TaCrNi (space group Amm2); r²SCAN; DOS at EF 0.92 per eV per atom
Rb2Sc2HfTe6 (space group C2/m); r2SCAN+rVV10; occupation n_5p per Te atom 4.7; occupied Te 5p band center relative to the valence band maximum -2.35 eV